Computed values

formula & space group & system & functional & remark & result \\
\hline
rhombohedral RbBrI6 & R-3m, rhombohedral & - & HSE06+BSE & - & binding energy of the lowest zero-momentum exciton 0.695 eV; lowest bright exciton energy 1.591 eV; strong-absorption onset (α = 10 μm⁻¹) 1.621 eV \\
rhombohedral SiCl3 & R-3, rhombohedral & -2.4% (0001) biaxial strain & HSE06+BSE & - & binding energy of the lowest zero-momentum exciton 1.956 eV; lowest bright exciton energy 4.590 eV; refractive index at 589 nm including excitonic effects 1.759 \\
rhombohedral AlLuB2O6 & R-3, rhombohedral & ε_biax = +2.4% in the (0001) plane, all other strains zero & HSE06+BSE & doubtful & binding energy of the lowest zero-momentum exciton 2.162 eV; lowest bright exciton energy 5.599 eV; strong-absorption onset (α = 10 μm⁻¹) 6.150 eV; power reflection coefficient at 589 nm 9.286 %; real part of the complex refractive index at 589 nm 1.877 \\
tetragonal SnRb2H5F & I4mm, tetragonal & - & HSE06+BSE & - & binding energy of the lowest zero-momentum exciton 0.917 eV \\
monoclinic CaSr3O12 & C2, monoclinic & - & HSE06+BSE & - & binding energy of the lowest zero-momentum exciton 2.691 eV \\
SrHfP2O8 & P-3m1 & - & HSE06+BSE & - & binding energy of the lowest zero-momentum exciton 1.081 eV; lowest bright exciton energy 5.339 eV; refractive index at 589 nm including excitonic effects 1.722 \\
trigonal Y2H2FBr3 & P3m1, trigonal & - & HSE06+BSE & - & binding energy of the lowest zero-momentum exciton 0.580 eV; lowest bright exciton energy 4.199 eV; refractive index at 589 nm including excitonic effects 2.156 \\
YTaO4 & Cmc21 & - & HSE06+BSE & - & binding energy of the lowest zero-momentum exciton 0.489 eV; lowest bright exciton energy 4.827 eV; refractive index at 589 nm including excitonic effects 2.210 \\